{"compound": "TiNbO3", "space_group": "R-3", "method": "r2SCAN+U", "mass per unit volume [g/cc]": 5.68, "decomposition energy (negative if stable) [meV atom⁻¹]": 149}